At the transition-state theory on r2SCAN+rVV10 level, tricarbonyl(trimethylenemethane)ruthenium adsorbed on a full inhibitor layer of acetylacetone (enol) (bound by Hacac → C5H7O2* + ½ H2; 3.3 per nm²) on clean (110) surface of molybdenum (surface cell area 1.54 nm²) (remark: not checked against measurements; with estimated vibrations) shows a log10 of the rate coefficient for molecular desorption in s⁻¹ at 150 °C of 12.4.
At the transition-state theory on rev-vdW-DF2//r2SCAN+rVV10 level, tetrakis(dimethylamido)hafnium adsorbed on a full inhibitor layer of trimethylamine (bound by NMe3 → C3H8N* + ½ H2; 3.2 per nm²) on clean (0001) surface of ruthenium (surface cell area 1.57 nm²) (remark: not checked against measurements; with estimated vibrations) shows a log10 of the rate coefficient for molecular desorption in s⁻¹ at 150 °C of 12.4.